DFT-HSE06 run on Cu5MoRhTa [Amm2], 1 + 1 superlattice finished: density of states within about 0.4 eV of the Fermi level = 0.520 states/eV per atom
SOGGA run on ordered Al0.5Ga0.5 [Amm2], 3 + 3 superlattice (remark: doubtful: it relaxed to a cell whose proportions differ from the given one's by over 8%) finished: density of states within about 0.4 eV of the Fermi level = 0.376 states/eV per atom
DFT-r2SCAN run on Sc2Zr3Ti3P4 [Pmn21], 2 + 2 superlattice finished: density of states within about 0.4 eV of the Fermi level = 0.673 states/eV per atom
DFT-r2SCAN run on Ni4Pt [I4/m] finished: density of states within about 0.4 eV of the Fermi level = 1.147 states/eV per atom, spin polarisation near the Fermi level = -72.86 %, largest spin moment on one atom = 0.790 μB
AM05 run on ordered Cd0.5Hg0.5S [P4/nmm], 4 + 4 superlattice finished: density of states within about 0.4 eV of the Fermi level = 0.331 states/eV per atom
DFT-PBEsol run on PtRhV10 [Pmma], 2 + 2 superlattice finished: density of states within about 0.4 eV of the Fermi level = 0.854 states/eV per atom
r2SCAN+SOC run on AgIn [Pnma] finished: density of states within about 0.4 eV of the Fermi level = 0.304 states/eV per atom
OFR2 run on NiPdSc2 [P4/mmm], 3 + 3 superlattice finished: density of states within about 0.4 eV of the Fermi level = 0.695 states/eV per atom
HSE03+SOC run on C2N2NbVZr2 [P2/m], 2 + 2 superlattice finished: density of states within about 0.4 eV of the Fermi level = 0.302 states/eV per atom
HSEsol run on AuCaCoGe2 [I-4m2] finished: density of states within about 0.4 eV of the Fermi level = 0.279 states/eV per atom, spin polarisation near the Fermi level = -6.10 %, largest spin moment on one atom = 1.968 μB
optB88-vdW run on CCa6Mg2N [P4/mmm], 2 + 2 superlattice finished: density of states within about 0.4 eV of the Fermi level = 0.859 states/eV per atom
DFT-r2SCAN run on AuCdPd4W2 [R-3m], 1 + 1 superlattice finished: density of states within about 0.4 eV of the Fermi level = 0.702 states/eV per atom
vdW-DF3-opt1 run on SrCaGe2N2 [P21/m], 2 + 2 superlattice finished: density of states within about 0.4 eV of the Fermi level = 0.189 states/eV per atom
rev-vdW-DF2 run on NbMoAs4 [P2/m], 1 + 1 superlattice finished: density of states within about 0.4 eV of the Fermi level = 0.371 states/eV per atom
OFR2 run on GePtSi [P4/nmm], 1 + 1 superlattice finished: density of states within about 0.4 eV of the Fermi level = 0.351 states/eV per atom
r2SCAN+SOC run on ordered Ag2In0.5Ga0.5 [Amm2], 1 + 1 superlattice finished: density of states within about 0.4 eV of the Fermi level = 0.267 states/eV per atom